Calculated properties

We ran optB88-vdW//rev-vdW-DF2 on the reaction Rh(acac)(CO)2* + O* → Rh(CH3C(O)CHC(CH2)O)(CO)2* + OH* on Rh(100) (acac: acetylacetonate) (remark: this method puts whole depositions too far uphill) and found that its energy of reaction with all species adsorbed separately is -0.14 eV.